- La$_{2}$I (space group No. 164): r²SCAN (remark: the magnetic order is undecided) net magnetic moment μ 0.25 μB per atom
- La$_{2}$YNb$_{3}$O$_{12}$ (space group No. 15): r²SCAN net magnetic moment μ 0.00 μB per atom
- Ti$_{4}$ON$_{3}$ (space group No. 221): r²SCAN net magnetic moment μ 0.00 μB per atom
- Li$_{2}$BaGe$_{2}$ (space group No. 139): r²SCAN+rVV10 net magnetic moment μ 0.00 μB per atom
- TlAgTeO$_{3}$ (space group No. 45): r²SCAN+rVV10 net magnetic moment μ 0.00 μB per atom
- CsRuHgAs (space group No. 129): GGA-PBEsol net magnetic moment μ 0.00 μB per atom
- Mo$_{2}$Be$_{2}$C$_{3}$ (space group No. 194): r²SCAN net magnetic moment μ 0.00 μB per atom
- Zn2(NH2)Cl3 (space group C2): r²SCAN+rVV10 net magnetic moment μ 0.00 μB per atom
- LiCaGaF$_{6}$ (space group No. 163): r²SCAN net magnetic moment μ 0.00 μB per atom
- potassium azide (KN$_{3}$) (space group No. 123): r²SCAN net magnetic moment μ 0.00 μB per atom
- Sc$_{3}$Zr (space group No. 194): GGA-PBEsol net magnetic moment μ 0.00 μB per atom
- Ti$_{2}$RhIr (space group No. 123): r²SCAN net magnetic moment μ 0.00 μB per atom
- RbMoO3F (space group P2): r²SCAN net magnetic moment μ 0.00 μB per atom
- CsBaLuF$_{6}$ (space group No. 146): r²SCAN net magnetic moment μ 0.00 μB per atom
- BaMg$_{2}$CoH$_{8}$ (space group No. 164): r²SCAN+rVV10 net magnetic moment μ 0.00 μB per atom
- SrYPt$_{2}$Sb$_{2}$ (space group No. 164): GGA-PBEsol net magnetic moment μ 0.00 μB per atom
- Na$_{3}$Cu$_{4}$Se$_{4}$ (space group No. 12): r²SCAN+rVV10 net magnetic moment μ 0.00 μB per atom
- CsNa$_{2}$Sb (space group No. 225): r²SCAN+rVV10 net magnetic moment μ 0.00 μB per atom
- Rb$_{2}$BeSiO$_{4}$ (space group No. 216): DFT-LDA net magnetic moment μ 0.00 μB per atom
- Ba$_{8}$CaTe$_{3}$O$_{18}$ (space group No. 147): r²SCAN net magnetic moment μ 0.00 μB per atom
- HfAuSn (space group No. 186): r²SCAN net magnetic moment μ 0.00 μB per atom
- SrCaZr2O6 (space group P21/m): r²SCAN net magnetic moment μ 0.00 μB per atom
- Pb$_{4}$Bi$_{2}$O$_{7}$ (space group No. 12): r²SCAN+rVV10 net magnetic moment μ 0.00 μB per atom
- ordered AgBr$_{0.5}$Cl$_{0.5}$ (space group No. 38): vdW-DF-cx net magnetic moment μ 0.00 μB per atom